Calculated properties

| Crystal | Case | Method | Remark | Result |
|---|---|---|---|---|
| H adsorbed on clean Si(111)-2×2 (adatom and rest-atom structure), 1.3 atoms/nm² | in-plane supercell area: 1.53 nm2 | HSE06//r2SCAN+rVV10 | r2SCAN+rVV10 missed its lab check on level shifts | highest occupied level of the slab (relative to vacuum) -4.71 eV; lowest unoccupied level of the slab (relative to vacuum) -4.20 eV |
| initially bare wurtzite ZnO(101̄0) after O → 2 F substitution of 0.7 O per nm² | in-plane supercell area: 1.34 nm2 | HSE06//r2SCAN+rVV10 | - | highest occupied level of the slab (relative to vacuum) -6.97 eV; lowest unoccupied level of the slab (relative to vacuum) -4.41 eV |
| initially bare bixbyite In2O3(111), after replacing 3.4 O per nm² by 2 Cl each | 1.78 nm² cell | r2SCAN+rVV10 | a rebuilt layer, which a real surface needn't reach | highest occupied level of the slab (relative to vacuum) -7.23 eV; lowest unoccupied level of the slab (relative to vacuum) -5.70 eV |
| (101)-oriented α-cristobalite SiO₂ with 4.9 single surface silanol groups per square nanometer | etch step (*NH)(*O)2SiF + HF(g) + HF(g) → (*NH)(*O)SiF2 + *OH + HF(g) (HF breaking the Si-O back bond, with a second HF as the proton's relay; NH in place of one of the site's O neighbours), lateral cell size: 1.63 nm² | r2SCAN+rVV10 | - | highest occupied level of the slab (after the step, with any gaseous product gone, relative to vacuum) -8.13 eV; lowest unoccupied level of the slab (after the step, with any gaseous product gone, relative to vacuum) -1.66 eV; change in the cell's outward dipole (after the step, with any gaseous product gone, from the surface before the step) -0.19 e Å |
| hydroxylated monoclinic ZrO₂(1̄11) surface bearing 4.5 bridging OH/nm², after 4.5 OH/nm² were substituted by Br | in-plane supercell area: 1.33 nm2 | r2SCAN+rVV10 | - | highest occupied level of the slab (relative to vacuum) -7.16 eV; lowest unoccupied level of the slab (relative to vacuum) -3.79 eV |
| (110)-oriented germanium in which every top surface atom carries one H atom | etch step (*Ge)(*GeH)2GeF + HF(g) + H2O(g) → (*Ge)(*GeH)GeF2 + *GeH2 + H2O(g) (HF breaking the Ge-Ge chain bond, with H2O as the proton's relay), lateral cell size: 1.36 nm² | r2SCAN+rVV10 | its k-points omit Γ, so the gap may be too wide | highest occupied level of the slab (before the step, relative to vacuum) -5.18 eV; lowest unoccupied level of the slab (before the step, relative to vacuum) -3.05 eV; highest occupied level of the slab (after the step, with any gaseous product gone, relative to vacuum) -5.28 eV |
| clean InP(110) slab | reaction GaCl(g) → GaCl* (adsorption of a growth species), computational cell spanning 1.47 nm^2 | r2SCAN+rVV10 | its k-points omit Γ, so the gap may be too wide | highest occupied level of the slab (before adsorption, relative to vacuum) -5.62 eV; lowest unoccupied level of the slab (before adsorption, relative to vacuum) -3.66 eV; highest occupied level of the slab (with the molecule adsorbed, relative to vacuum) -5.55 eV; lowest unoccupied level of the slab (with the molecule adsorbed, relative to vacuum) -3.68 eV |
| bare CuO(111) surface | in-plane supercell area: 1.39 nm2 | HSE06-D3(BJ)//r2SCAN+rVV10 | a lower magnetic state may exist; r2SCAN+rVV10 distorts this crystal's cell | highest occupied level of the slab (relative to vacuum) -6.24 eV; lowest unoccupied level of the slab (relative to vacuum) -4.11 eV |
| H-covered AlN(0001)-2×2 with N adatoms | neutral In atom on Al's site, computational cell spanning 1.00 nm^2 | r2SCAN+rVV10 | its k-points omit Γ, so the gap may be too wide | highest occupied level of the slab (with In in the top atomic layer (a covered site), relative to vacuum) -6.16 eV; lowest unoccupied level of the slab (with In in the top atomic layer (a covered site), relative to vacuum) -1.98 eV; highest occupied level of the slab (with In in the top atomic layer (a site that bears an adatom), relative to vacuum) -6.03 eV; lowest unoccupied level of the slab (with In in the top atomic layer (a site that bears an adatom), relative to vacuum) -2.54 eV |
| clean GaN(112̄0) slab | reaction AlCl3(g) → AlCl2* + Cl* (dissociative adsorption; AlCl2 goes to the N atom and Cl to the Ga atom) at two bonded surface atoms (bare Ga and bare N), computational cell spanning 1.14 nm^2 | r2SCAN+rVV10 | its k-points omit Γ, so the gap may be too wide | highest occupied level of the slab (before the step, relative to vacuum) -6.20 eV; lowest unoccupied level of the slab (before the step, relative to vacuum) -3.12 eV |
| aminated m-HfO₂(001) (3.8 μ-NH₂ and 3.8 μ-OH per nm²) | 1.06 nm² periodic slab model | HSE06-D3(BJ)//r2SCAN+rVV10 | the slab has a lower form | highest occupied level of the slab (relative to vacuum) -6.70 eV; lowest unoccupied level of the slab (relative to vacuum) -1.33 eV |
| α-Al₂O₃(0001) (initially bare) at a coverage of 2.9 HCl/nm² | in-plane supercell area: 1.37 nm2 | r2SCAN+rVV10 | - | highest occupied level of the slab (relative to vacuum) -8.19 eV; lowest unoccupied level of the slab (relative to vacuum) -3.24 eV |
| initially bare anatase TiO2(101), after adsorbing 0.9 HBr per nm² | 1.16 nm² cell | HSE06//r2SCAN+rVV10 | - | highest occupied level of the slab (relative to vacuum) -7.81 eV; lowest unoccupied level of the slab (relative to vacuum) -4.94 eV |
| β-Si₃N₄(0001) slab capped with 6.0 NH₂/nm² and 6.0 NH/nm² | etch step (*N)2(*NH)ZrF + HF(g) → (*N)2ZrF2···*NH2 (HF adding across the Zr-N back bond (to *NH); Zr in place of the reacting Si atom; the site also has a dative bond to *NH), lateral cell size: 1.50 nm² | r2SCAN+rVV10 | - | highest occupied level of the slab (before the step, relative to vacuum) -4.55 eV; lowest unoccupied level of the slab (before the step, relative to vacuum) -0.72 eV; change in the cell's outward dipole (at the transition state, from the surface before the step) -0.09 e Å |
| clean AlN(11-20) | neutral P atom on N's site, 1.07 nm² cell | r2SCAN+rVV10 | its k-points omit Γ, so the gap may be too wide | highest occupied level of the slab (with P in the third atomic layer, relative to vacuum) -5.59 eV; lowest unoccupied level of the slab (with P in the third atomic layer, relative to vacuum) -2.12 eV; highest occupied level of the slab (with P in the fourth atomic layer, relative to vacuum) -5.62 eV; lowest unoccupied level of the slab (with P in the fourth atomic layer, relative to vacuum) -2.06 eV |
| O-adsorbed monolayer MoS₂ at a coverage of 8.6 O nm⁻² | in-plane supercell area: 1.40 nm2 | HSE06//r2SCAN+rVV10 | a rebuilt layer, which a real surface needn't reach | highest occupied level of the slab (relative to vacuum) -7.35 eV; lowest unoccupied level of the slab (relative to vacuum) -6.75 eV |